Q: What does HSE06 hybrid DFT give for Rh substituting for Sn in rutile SnO2 [P42/mnm] (1 in 16)?
A: The lattice constant a is 4.737 Å, the lattice constant c is 3.185 Å, the mean distance from the doped site to its 6 nearest neighbours is 1.991 Å and the change in volume per atom is -0.875 %.

Q: What does DFT (PBEsol) give for a (101) film of V5W4Ru (about 9 Å thick ({510} on the underlying cubic axes))?
A: The lattice constant a is 3.030 Å, the lattice constant b is 15.51 Å, the mean distance to the nearest neighbour is 2.538 Å and the height between the outermost atoms is 7.966 Å.

Q: What does r2SCAN meta-GGA give for antimony at the nickel position (Sb_Ni) in cubic NiV3 [No. 223] (25% Sb-doped)?
A: The lattice constant a is 4.715 Å, the mean distance from the doped site to its 12 nearest neighbours is 2.724 Å and the change in volume per atom is 5.223 %.

Q: What does HSE06 hybrid DFT give for monoclinic MnSe2O5 [No. 15]?
A: The lattice constant a is 8.030 Å, the lattice constant b is 10.96 Å, the lattice constant c is 5.964 Å, the density is 4.165 g/cm³, the mean distance to the nearest neighbour is 1.740 Å and the β of the conventional cell is 117.1 °.
In experiments on MnSe2O5 (ZnSe2O5 type, Pbcn), the density is 4.2 g/cm³ (single crystal).

Task: estimate the r2SCAN+D3(BJ) result for trigonal ordered PtS1.6Se0.4 [No. 164].
Answer: lattice constant a 3.582 Å and lattice constant c 25.71 Å

Task: estimate the HSE06 hybrid DFT result for Al2B2P3As [P3m1].
Answer: lattice constant a 3.533 Å, lattice constant c 12.09 Å, density 3.092 g/cm³, mean distance to the nearest neighbour 2.123 Å and shortest distance between two atoms 1.982 Å

Task: estimate the r2SCAN meta-GGA result for cobalt at the gold position (Co_Au) in L12 Cu3Au (substitution level 1/8).
Answer: lattice constant a 3.717 Å, mean distance from the doped site to its 12 nearest neighbours 2.569 Å and change in volume per atom -1.315 %

Q: What does r2SCAN meta-GGA give for tetragonal CoRhRu [No. 107]?
A: The lattice constant a is 2.661 Å and the lattice constant c is 10.86 Å.

Q: What does r2SCAN meta-GGA give for hafnium at the zirconium position (Hf_Zr) in tetragonal V2TaZrGe2 [No. 99] (substitution level 1/4)?
A: The lattice constant a is 3.639 Å, the lattice constant c is 7.198 Å, the mean distance from the doped site to its 5 nearest neighbours is 2.704 Å and the change in volume per atom is -0.329 %.

Q: What does DFT (PBEsol) give for silicon at the germanium position (Si_Ge) (next to 6 Co and 3 Ti) in trigonal CoTiGe [No. 157] (substitution level 1/9)?
A: The lattice constant a is 6.080 Å, the lattice constant c is 3.704 Å, the mean distance from the doped site to its 9 nearest neighbours is 2.406 Å and the change in volume per atom is -0.602 %.

Q: What does r2SCAN meta-GGA give for tetragonal ZnBa2 [No. 140]?
A: The lattice constant a is 8.185 Å, the lattice constant c is 7.789 Å, the density is 4.329 g/cm³, the mean distance to the nearest neighbour is 3.535 Å and the shortest distance between two atoms is 3.535 Å.

Q: What does r2SCAN meta-GGA give for Al substituting for Co in C15 TaCo2 [Fd-3m] (1 in 16)?
A: The lattice constant a is 6.773 Å, the mean distance from the doped site to its 6 nearest neighbours is 2.410 Å and the change in volume per atom is 0.825 %.